DFT results

Yb2IrGe2 (#12) was studied in DFT (r2SCAN), where its average interband ε₂ between 800 and 2500 nm equals 28.

Within DFT (r2SCAN), TiCuB (Cmcm) is found to have an average interband ε₂ between 800 and 2500 nm of 20.

Within DFT (r2SCAN), Ta2NbRu3 (#123) is found to have an average interband ε₂ between 800 and 2500 nm of 51.

Within r2SCAN+rVV10, CaLa4Te5 (I4/mmm) is found to have an average interband ε₂ between 800 and 2500 nm of 6.9.

Au2AgAl (Imm2) was studied in DFT (r2SCAN), where its average interband ε₂ between 800 and 2500 nm equals 47.

Within DFT (r2SCAN), Sc2MgRh4Al (#123) is found to have an average interband ε₂ between 800 and 2500 nm of 41.

Nd2Zn15Ge2 (#166) was studied in DFT (r2SCAN), where its average interband ε₂ between 800 and 2500 nm equals 57.

Within DFT (r2SCAN), FeCoAl2 (#139) is found to have an average interband ε₂ between 800 and 2500 nm of 24.